Simulation summary

r²SCAN gives SrAu4Bi4 (I4/m) a DOS within ~0.2 eV of EF of 0.336 states/eV per atom.
LDA gives FePdS2 (P-6m2) a DOS within ~0.2 eV of EF of 0.819 states/eV per atom, a mean magnitude of the group velocity on the Fermi surface of 2.906 10⁵ m/s, a highest spin moment of any atom of 0.000 Bohr magnetons and an electron spin polarization in an energy window around EF of -24.09 %.
GGA-PBEsol gives TaTiMn (Imma) (on the lattice of TaVMn) a DOS within ~0.2 eV of EF of 0.725 states/eV per atom.
TPSS predicts that Ir3AgCu2 (P3m1) has a DOS within ~0.2 eV of EF of 0.831 states/eV per atom.
BLYP predicts that NiAs-type NbS (P6_3/mmc) has a DOS within ~0.2 eV of EF of 0.767 states/eV per atom and a mean magnitude of the group velocity on the Fermi surface of 4.656 10⁵ m/s.
WC predicts that Fe2CoPd (I4/mmm) (on the lattice of Fe2CoNi) has a DOS within ~0.2 eV of EF of 1.270 states/eV per atom, a mean magnitude of the group velocity on the Fermi surface of 2.714 10⁵ m/s, an electron spin polarization in an energy window around EF of 19.26 % and a highest spin moment of any atom of 2.329 Bohr magnetons.
rev-vdW-DF2 gives InSb (P-6m2) a DOS within ~0.2 eV of EF of 0.534 states/eV per atom and a mean magnitude of the group velocity on the Fermi surface of 10.33 10⁵ m/s.
LDA (VWN) gives Hf5Pt4Au (P4/mmm) a DOS within ~0.2 eV of EF of 0.874 states/eV per atom.
GAM gives SrHg3Ga (I4mm) (remark: doubtful: it relaxed to a cell whose proportions differ from the given one's by over 8%) a DOS within ~0.2 eV of EF of 0.524 states/eV per atom.
LDA gives 1T-TiS2 (P-3m1) a DOS within ~0.2 eV of EF of 0.183 states/eV per atom and a mean magnitude of the group velocity on the Fermi surface of 2.834 10⁵ m/s.
WC predicts that HfIrPd (Cmcm) has a DOS within ~0.2 eV of EF of 0.562 states/eV per atom.
SCAN predicts that SnPtS2Te2 (P2/m) has a DOS within ~0.2 eV of EF of 0.161 states/eV per atom.